Computed values

Within transition-state theory on r2SCAN+rVV10, the reaction HfCl4 → HfCl4 (which only trades Cl with the surface, and is left with no bond to it) on (0001)-oriented β-Si3N4 surface functionalized with chlorine at 6.0 atoms/nm² and NH at 6.0 groups/nm² (A = 1.50 nm², P = 10 Pa) (remark: this method missed its lab check on sticking probabilities; a product has no bond to the surface, and might desorb; the product can fall back, so it assumes a further step that takes 1 s) is found to have a log10 of the site-normalised net rate (s⁻¹) at 150 °C, parallel reactions not considered of -17.1, a log10 of the site-normalised net rate (s⁻¹) at 250 °C, parallel reactions not considered of -14.0, a log10 of the site-normalised net rate (s⁻¹) at 350 °C, parallel reactions not considered of -11.8 and a log10 of the site-normalised net rate (s⁻¹) at 450 °C, parallel reactions not considered of -10.7.
Within transition-state theory on rev-vdW-DF2//r2SCAN+rVV10, the reaction O-H* + Al(iBu)3 → O-Al(iBu)2* + isobutane (Al(iBu)3 = triisobutylaluminium) at a full inhibitor layer of (dimethylamino)trimethylsilane (bound by SiMe3(NMe2) + H* → SiC3H9* + C2H7N; 2.8 per nm²) on amorphous SiO2 surface bearing 4.1 OH groups per nm² (A = 1.45 nm², P = 10 Pa) (remark: not checked against measurements; one patch of a glass that a learned potential made; the slab has a lower form; with estimated vibrations) is found to have a log10 of the site-normalised net rate (s⁻¹) at 150 °C, parallel reactions not considered of -18.2, a log10 of the site-normalised net rate (s⁻¹) at 250 °C, parallel reactions not considered of -15.5 and a log10 of the site-normalised net rate (s⁻¹) at 350 °C, parallel reactions not considered of -13.6.
The reaction Hf(NMe2)4 → Hf(NMe2)3* + NMe2* (Hf(NMe2)4 = tetrakis(dimethylamido)hafnium) at a full inhibitor layer of aniline (bound by aniline → aniline*; 0.9 per nm²) on a-Al2O3 with 7.2 F/nm² (A = 1.11 nm², P = 10 Pa) was studied in transition-state theory on rev-vdW-DF2//r2SCAN+rVV10 (remark: not checked against measurements; from a constrained structure, not a true saddle; in the adsorbed product the ligand only bridges to the surface; no saddle was found; one patch of a glass that a learned potential made; the product can fall back, so it assumes a further step that takes 1 s; the slab has a lower form; with estimated vibrations), where its log10 of the site-normalised net rate (s⁻¹) at 150 °C, parallel reactions not considered equals 0.4, its log10 of the site-normalised net rate (s⁻¹) at 250 °C, parallel reactions not considered equals -3.1 and its log10 of the site-normalised net rate (s⁻¹) at 350 °C, parallel reactions not considered equals -5.4.
The reaction HfCpCl3 → C5H4Cl3Hf* + H* (by C-H scission; HfCpCl3 = trichloro(cyclopentadienyl)hafnium) at a full inhibitor layer of butanethiol (bound by BuSH → C4H9S* + ½ H2; 6.1 per nm²), less one molecule per cell, on clean W(110) surface (A = 1.48 nm², P = 10 Pa) was studied in transition-state theory on optB88-vdW//r2SCAN+rVV10 (remark: not checked against measurements; assumes that the H is carried off; the inhibitors move aside, over an unknown barrier; the reference layer relaxed to a lower form; with estimated vibrations), where its log10 of the site-normalised net rate (s⁻¹) at 150 °C, parallel reactions not considered equals -14.5, its log10 of the site-normalised net rate (s⁻¹) at 250 °C, parallel reactions not considered equals -12.1 and its log10 of the site-normalised net rate (s⁻¹) at 350 °C, parallel reactions not considered equals -10.4.
The reaction [C4H7O2]* + Hf(NMe2)4 → NMe2* + [C4H7O2]Hf(NMe2)3* (Hf(NMe2)4 = tetrakis(dimethylamido)hafnium) at a full inhibitor layer of butanoic acid (bound by nPrCOOH + OH* → C4H7O2* + H2O; 5.0 per nm²), less one molecule per cell, on amorphous HfO2 surface bearing 6.7 OH groups per nm² (A = 1.19 nm², P = 10 Pa) was studied in transition-state theory on r2SCAN+rVV10 (remark: not checked against measurements; a higher saddle may lie on the way; from a constrained structure, not a true saddle; one patch of a glass that a learned potential made; the product can fall back, so it assumes a further step that takes 1 s; with estimated vibrations), where its log10 of the site-normalised net rate (s⁻¹) at 150 °C, parallel reactions not considered equals -43.4, its log10 of the site-normalised net rate (s⁻¹) at 250 °C, parallel reactions not considered equals -39.1 and its log10 of the site-normalised net rate (s⁻¹) at 350 °C, parallel reactions not considered equals -36.1.
Within transition-state theory on r2SCAN+rVV10, the reaction Ta(NtBu)(NMe2)3 → Ta(NtBu)(NMe2)2* + NMe2* (Ta(NtBu)(NMe2)3 = (tert-butylimido)tris(dimethylamido)tantalum) at a full inhibitor layer of butanethiol (bound by BuSH → C4H9S* + ½ H2; 5.9 per nm²) on bare Mo(110) (1.54 nm² cell, gas at 10 Pa) (remark: not checked against measurements; from a constrained structure, not a true saddle; the final products' energy is unknown; with estimated vibrations) is found to have a log10 of the site-normalised net rate (s⁻¹) at 150 °C, parallel reactions not considered of -95.7, a log10 of the site-normalised net rate (s⁻¹) at 250 °C, parallel reactions not considered of -78.6 and a log10 of the site-normalised net rate (s⁻¹) at 350 °C, parallel reactions not considered of -67.0.
Within transition-state theory on optB88-vdW//r2SCAN+rVV10, the reaction N-H* + Hf(NEtMe)4 → N-Hf(NEtMe)3* + HNEtMe (Hf(NEtMe)4 = tetrakis(ethylmethylamido)hafnium) on TiN(111) slab with NH groups filling all the positions that would continue the N sublattice (A = 1.47 nm², P = 10 Pa) (remark: r2SCAN+rVV10 missed its lab check on sticking probabilities; from a constrained structure, not a true saddle; with estimated vibrations) is found to have a log10 of the site-normalised net rate (s⁻¹) at 150 °C, parallel reactions not considered of -7.9, a log10 of the site-normalised net rate (s⁻¹) at 250 °C, parallel reactions not considered of -7.8, a log10 of the site-normalised net rate (s⁻¹) at 350 °C, parallel reactions not considered of -7.7 and a log10 of the site-normalised net rate (s⁻¹) at 450 °C, parallel reactions not considered of -7.6.
The reaction HfCl4 → HfCl3* + Cl* at a full inhibitor layer of butylphosphonic acid (bound by BuPO3H2 → PC4H10O3* + ½ H2; 5.2 per nm²) on bare cubic TaN(100), distorted (A = 1.54 nm², P = 10 Pa) was studied in transition-state theory on optB88-vdW//r2SCAN+rVV10 (remark: not checked against measurements; a structure isn't fully relaxed; from a constrained structure, not a true saddle; its electronic state is in doubt; the final products' energy is unknown; the ideal slab's distortion is peculiar to this cell; with estimated vibrations), where its log10 of the site-normalised net rate (s⁻¹) at 150 °C, parallel reactions not considered equals -74.8, its log10 of the site-normalised net rate (s⁻¹) at 250 °C, parallel reactions not considered equals -60.7 and its log10 of the site-normalised net rate (s⁻¹) at 350 °C, parallel reactions not considered equals -51.1.
The reaction C2H5O* + H2 → EtOH + H* at a full inhibitor layer of ethanol (bound by EtOH + OH* → C2H5O* + H2O; 5.7 per nm²) on wurtzite CoO(0001) with 5.7 bridging OH per nm² (a model of cobalt's native oxide) (1.40 nm² cell, gas at 10 Pa) was studied in transition-state theory on HSE06-D3(BJ)//r2SCAN+rVV10 (remark: r2SCAN+rVV10 missed its lab check on layers' densities and losses; includes a rearrangement of the surface; the loss may only thin the layer; the reference surface relaxed to a lower form), where its log10 of the site-normalised net rate (s⁻¹) at 150 °C, parallel reactions not considered equals -6.9, its log10 of the site-normalised net rate (s⁻¹) at 250 °C, parallel reactions not considered equals -4.1, its log10 of the site-normalised net rate (s⁻¹) at 350 °C, parallel reactions not considered equals -2.5 and its log10 of the site-normalised net rate (s⁻¹) at 450 °C, parallel reactions not considered equals -1.6.
Within transition-state theory on r2SCAN+rVV10, the reaction [C4H9S]* + Ru(EtCp)2 → EtCp* + [C4H9S]Ru(EtCp) (Ru(EtCp)2 = bis(ethylcyclopentadienyl)ruthenium) at a full inhibitor layer of butanethiol (bound by BuSH → C4H9S* + ½ H2; 5.9 per nm²) on clean Cu(100) surface (A = 1.01 nm², P = 10 Pa) (remark: not checked against measurements; a surface atom is drawn up, over an unknown barrier; an inhibitor lifts off the surface, over an unknown barrier; crowded by its periodic images; from a constrained structure, not a true saddle; the final products' energy is unknown; with estimated vibrations) is found to have a log10 of the site-normalised net rate (s⁻¹) at 150 °C, parallel reactions not considered of -56.1, a log10 of the site-normalised net rate (s⁻¹) at 250 °C, parallel reactions not considered of -45.5 and a log10 of the site-normalised net rate (s⁻¹) at 350 °C, parallel reactions not considered of -38.3.
Within transition-state theory on r2SCAN+rVV10, the reaction [C4H9S]* + MoCl5 → Cl* + [C4H9S]MoCl4 at a full inhibitor layer of butanethiol (bound by BuSH → C4H9S* + H*; 3.6 per nm²) on bare CoSi2(111), ending in a Si-Co-Si trilayer (1.10 nm² cell, gas at 10 Pa) (remark: not checked against measurements; each molecule is taken to wait as the bound ion; other bonds change too; the adsorbed precursor is ionized, so this holds only at about one per cell; with estimated vibrations) is found to have a log10 of the site-normalised net rate (s⁻¹) at 250 °C, parallel reactions not considered of -5.8, a log10 of the site-normalised net rate (s⁻¹) at 400 °C, parallel reactions not considered of -2.5 and a log10 of the site-normalised net rate (s⁻¹) at 550 °C, parallel reactions not considered of -2.3.
The reaction Cl* + PH2(tBu) → H* + PH(tBu)Cl (PH2(tBu) = (tert-butyl)phosphine) on Si0.5Ge0.5(100)-(2×1), with one Cl on each dimer atom (1.22 nm² cell, gas at 10 Pa) was studied in transition-state theory on HSE06-D3(BJ)//r2SCAN+rVV10 (remark: r2SCAN+rVV10 missed its lab check on sticking probabilities; a lower path may exist; a lower, reacted state exists; one random arrangement of the alloy; with estimated vibrations), where its log10 of the site-normalised net rate (s⁻¹) at 150 °C, parallel reactions not considered equals -23.0, its log10 of the site-normalised net rate (s⁻¹) at 250 °C, parallel reactions not considered equals -18.6, its log10 of the site-normalised net rate (s⁻¹) at 350 °C, parallel reactions not considered equals -15.6 and its log10 of the site-normalised net rate (s⁻¹) at 450 °C, parallel reactions not considered equals -13.4.
Within transition-state theory on rev-vdW-DF2//r2SCAN+rVV10, the reaction MoH2(C5H5)* + H2 → MoH3* + CpH on Si(100)-(2×1), with one H on each dimer atom, carrying the product of Si-H* + MoCp2H2 → Si-MoH2(C5H5)* + CpH (A = 1.18 nm², P = 10 Pa) (remark: not checked against measurements; a barrierless path may exist; a higher saddle may lie on the way; the precursor's own reaction is doubtful; the product can fall back, so it assumes a further step that takes 1 s; the saddle covers only part of the step) is found to have a log10 of the site-normalised net rate (s⁻¹) at 150 °C, parallel reactions not considered of -14.9, a log10 of the site-normalised net rate (s⁻¹) at 250 °C, parallel reactions not considered of -13.9, a log10 of the site-normalised net rate (s⁻¹) at 350 °C, parallel reactions not considered of -13.4 and a log10 of the site-normalised net rate (s⁻¹) at 450 °C, parallel reactions not considered of -12.9.
Within transition-state theory on optB88-vdW//r2SCAN+rVV10, the reaction Ru(tmm)(CO)3 → C7H5O3Ru* + H* (by C-H scission; Ru(tmm)(CO)3 = tricarbonyl(trimethylenemethane)ruthenium) at a full inhibitor layer of aniline (bound by aniline → C6H6N* + ½ H2; 3.4 per nm²), less one molecule per cell, on W-terminated WC(0001), bare (A = 0.88 nm², P = 10 Pa) (remark: not checked against measurements; the layer has a lower form; with estimated vibrations) is found to have a log10 of the site-normalised net rate (s⁻¹) at 150 °C, parallel reactions not considered of 4.2, a log10 of the site-normalised net rate (s⁻¹) at 250 °C, parallel reactions not considered of 4.2 and a log10 of the site-normalised net rate (s⁻¹) at 350 °C, parallel reactions not considered of 4.1.
Within transition-state theory on r2SCAN+rVV10, the reaction O-H* + Ru(EtCp)2 → O-Ru(EtCp)* + EtCpH (Ru(EtCp)2 = bis(ethylcyclopentadienyl)ruthenium) at a full inhibitor layer of (dimethylamino)trimethylsilane (bound by SiMe3(NMe2) + H* → SiC3H9* + C2H7N; 2.5 per nm²), less one molecule per cell, on amorphous Si2N2O surface terminated with 1.7 NH2, 3.4 OH and 3.4 NH groups per nm² (A = 1.18 nm², P = 10 Pa) (remark: not checked against measurements; its edge-sharing tetrahedra may be unusually reactive; one patch of a glass that a learned potential made; the slab has a lower form; with estimated vibrations) is found to have a log10 of the site-normalised net rate (s⁻¹) at 150 °C, parallel reactions not considered of -24.8, a log10 of the site-normalised net rate (s⁻¹) at 250 °C, parallel reactions not considered of -20.4 and a log10 of the site-normalised net rate (s⁻¹) at 350 °C, parallel reactions not considered of -17.3.
Within transition-state theory on r2SCAN+rVV10, the reaction Ru(EtCp)2 → C14H17Ru* + H* (by C-H scission; Ru(EtCp)2 = bis(ethylcyclopentadienyl)ruthenium) at a full inhibitor layer of butylphosphonic acid (bound by BuPO3H2 + OH* → PC4H10O3* + H2O; 3.8 per nm²), less one molecule per cell, on amorphous-like RuO2 layer on Ru(0001) with 3.8 surface OH per nm² (modelling Ru's native oxide) (A = 1.57 nm², P = 10 Pa) (remark: not checked against measurements; a higher saddle may lie on the way; an unconfirmed saddle; its electronic state is in doubt; one patch of a glass that a learned potential made; the product can fall back, so it assumes a further step that takes 1 s; the reference layer relaxed to a lower form; with estimated vibrations) is found to have a log10 of the site-normalised net rate (s⁻¹) at 150 °C, parallel reactions not considered of -24.0, a log10 of the site-normalised net rate (s⁻¹) at 250 °C, parallel reactions not considered of -22.2 and a log10 of the site-normalised net rate (s⁻¹) at 350 °C, parallel reactions not considered of -20.9.